rev-vdW-DF2 run on Si (001) (2×1 phase, H-capped elsewhere), band of the scissor of GeH2 bonded to two Si (one mode per cell) at the reacting site before the step Cl* + H* → HCl(g) (with both atoms from the first of two neighbouring top atoms that aren't dimerised (SiH-Cl and GeH-H); each site atom also has an outer H), simulation cell of 2.4 nm² (remark: not checked against measurements) finished: IR intensity per cell with the field normal to the surface = 14 km/mol
GGA-PBEsol run on amorphous SiO₂ with a surface OH density of 4.1 nm⁻², band of the Si-O stretch of O bonded to Hf and Si (the lower in wavenumber of 2 such; one mode per cell) at the reacting site after the step O-H* + O-Hf(NEtMe)3* → (O)2Hf(NEtMe)2* + HNEtMe (earlier: Hf(NEtMe)4 binds at O-H and loses NEtMe as HNEtMe), simulation cell of 1.5 nm² (remark: not checked against measurements; one small patch, and a learned potential made the glass; the product may have lower forms) finished: IR intensity per cell with the field normal to the surface = 3.4 km/mol